Simulation summary

Crystal, Space group, Case, Method, Remark, Result
"CH₂C(CH₂)NCHC adsorbed at the Ni-terminated (100) face of δ-Ni₂Si, with axes b < a < c", -, -, RPBE//rev-vdW-DF2, the same calculation in rev-vdW-DF2 missed its lab check; the surface itself rearranges, "formation energy (against CH4(g), NH3(g) and H2(g)) 8.36 eV"
tetragonal Co₂HfSi₂, "I4/mmm, #139", -, r2SCAN+SOC, not checked against measurements, ballistic conductance per area (across the (001) plane) 0.740 ×10¹⁵ S/m²; ballistic conductance per area (across the (100) plane) 0.492 ×10¹⁵ S/m²; ballistic conductance per area (across the (110) plane) 0.472 ×10¹⁵ S/m²; ballistic conductance per area (across the (101) plane) 0.527 ×10¹⁵ S/m²; ballistic conductance per area (across the (111) plane) 0.500 ×10¹⁵ S/m²; ballistic conductance per area (mean over all planes) 0.580 ×10¹⁵ S/m²
the transition state of the gas-phase protolysis MoF6 + H2O2 → Mo(OOH)F5 + HF, -, singlet path, ωB97X-D3(BJ), -, H-F distance (forming bond) 1.09 Å; H-F Mayer bond order (forming bond) 0.58
SiCH₃(ads) + H(ads) → CH₄(ads) + Si(ads) on Co/Si-terminated CoSi(100), -, -, harmonic transition-state theory on RPBE//rev-vdW-DF2, -, "log10 of the forward rate constant in s⁻¹ (200 °C, per site at unit coverages) -3.8; log10 of the forward rate constant in s⁻¹ (300 °C, per site at unit coverages) -0.8; log10 of the forward rate constant in s⁻¹ (400 °C, per site at unit coverages) 1.4; log10 of the backward rate constant in s⁻¹ (300 °C, per site at unit coverages) -1.9"
rutile-structured TiO₂ with 1 nitrogen substituted for oxygen and 1 interstitially incorporated hydrogen per 16 formula units, -, "stress-free Cm structure, most stable atomic arrangement found", HSE06 on r2SCAN+rVV10 geometries, not checked against measurements; the rutile cell can't hold a distortion that may lower it, calculated band gap 3.47 eV
tetragonal Al₃Ru₂, "I4/mmm, #139", aluminum-site vacancy, RPBE, the same calculation in r2SCAN missed its lab check on diffusion in compounds; a lower path may exist; uses lower magnetic states in which it wasn't relaxed, "migration barrier (along c) 1.83 eV; activation energy of diffusion, formation plus migration (along c, stoichiometric crystal at 300 °C) 3.84 eV"
InGaZnO4, P2/m, "vacancy of Zn, Ga and Zn ordered in rows, charge +1, spin 1/2, about C1 symmetry, nucleus: O with 2 Ga at 1.82 to 1.99 Å and 1 Zn at 1.92 Å, 2.93 Å from the atom with the most spin", r2SCAN on HSE06 geometries, the state is in doubt; in a test radical the isotropic part was over 25% off the all-electron value, isotropic ¹⁷O hyperfine coupling a -6.19 MHz; axial ¹⁷O hyperfine coupling b (A∥ = a + 2b) -4.74 MHz
monoclinic HfO2, P21/c, "C on O's site, in its lowest form at each charge", DFT (r2SCAN), its two charges lie on unlike sites or axes; not checked against measurements, transition level above valence band (+1/-2) 2.19 eV; pressure coefficient of the transition level's height above the valence band (+1/-2) 15 meV/GPa; pressure coefficient of the transition level's depth below the conduction band (+1/-2) -10 meV/GPa
gaseous VS⁺, -, "triplet, cation of: vanadium monosulfide", ωB97X-D3(BJ), -, Hirshfeld charge on the V atom 0.97 e; Hirshfeld charge on the S atom 0.03 e; Hirshfeld spin population on the V atom 2.65; Hirshfeld spin population on the S atom -0.65
hexagonal lanthanum sesquioxide, "P3̄m1, #164", "oxygen-site vacancy, most stable configuration of each charge state", DD-r2SCAN, not checked against measurements, lowest principal value of the elastic dipole (positive if it expands the crystal) (charge 0) 5.1 eV; middle principal value of the elastic dipole (positive if it expands the crystal) (charge 0) 5.9 eV; highest principal value of the elastic dipole (positive if it expands the crystal) (charge 0) 5.9 eV
OsCp2 adsorbed on bare Cu(111), -, "molecular adsorption, coverage 1.14 nm⁻²", r2SCAN+rVV10, -, deformation energy of the surface 0.01 eV; deformation energy of the adsorbate 0.00 eV; interaction energy of the deformed adsorbate and surface -0.77 eV; nonlocal dispersion term of the adsorption energy -0.52 eV
rutile-phase TiO₂ containing 2 Ga in place of Ti and 1 vacant O site per 8 formula units, -, "most stable configuration found, (101)-oriented film pseudomorphic on MoO₂, P1 symmetry", HSE06 on r2SCAN+rVV10 geometries, not checked against measurements; for one orientation of the dopants, calculated band gap 3.82 eV